crystal	symmetry	system	theory	calculated Eg (direct) [eV]
cesium strontium chloride	Cmcm	ε_biax = +1.5% in the (100) plane	HSE06@PBE	6.707